{"compound": "SnBaF₆", "space_group": "R3̄, no. 148", "method": "r2SCAN", "high-frequency dielectric constant": 2.33, "ε0 − ε∞": 6.27, "index of refraction (n)": 1.53, "birefringence": 0.030, "below-bandgap Fresnel reflectance": 0.043, "high-frequency polarizability α∞ [Å³ per formula unit]": 8.56}